First-principles data

Formula & Symmetry & Theory & Result \\
\hline
V2InC & P63/mmc & r2SCAN meta-GGA & small-sphere absorption in water over the 400–700 nm range 12 μm²/μm³; small-sphere absorption in water over the 700–1350 nm range 4.8 μm²/μm³ \\
Cr3CoB3 & Cmcm & r2SCAN meta-GGA & DOS(E_F) 0.50 per eV per atom \\
Na3LiPa2Te6 & C2/m & HSE06 hybrid DFT & computed electronic band gap 2.2 eV \\
Ta2PtAl3 & P63/mmc & r2SCAN meta-GGA & bulk elastic modulus 193 GPa \\
Li3AuS2 & Ibam & r2SCAN meta-GGA & hole eff. mass (c direction) 0.22 mₑ; b-axis hole effective mass 1.3 mₑ; m*_h,a 1.3 mₑ \\
Y2Ir2Sn & Immm & r2SCAN meta-GGA & small-sphere absorption in water over the 400–700 nm range 14 μm²/μm³; small-sphere absorption in water over the 700–1350 nm range 7.7 μm²/μm³ \\
Rb2VSeS2 & C2/m & r2SCAN+rVV10 & VB1–VB2 splitting 1.09 eV \\
RbKAg2Po2 & P-3m1 & r2SCAN+rVV10 & computed lowest direct bandgap 0.10 eV; computed SOC-corrected band gap 0.00 eV \\
Cs4KI5 & I4/mmm & r2SCAN+rVV10 & energy above the convex hull 47 meV atom⁻¹; atomization energy per atom 2.86 eV atom⁻¹; density ρ 3.70 g/cc; energy of formation including the spin-orbit interaction -1.720 eV atom⁻¹ \\
BaLaMgSbO6 & F-43m & r2SCAN with spin–orbit coupling & Δ_SO 0.018 eV; spin-orbit-induced spin splitting in the valence band 0.00 meV; conduction-band spin splitting 22 meV \\
FeRu6Al5 & Immm & r2SCAN meta-GGA & mean Bader effective charge Q_B of Fe 0.55 e; mean Bader effective charge Q_B of Ru -1.81 e; mean Bader effective charge Q_B of Al 2.06 e \\
Fr2NiSe2 & Immm & r2SCAN+rVV10 & b-axis electron effective mass 1.2 mₑ; m_e* along a 1.3 mₑ; effective electron mass in the c direction 3.5 mₑ \\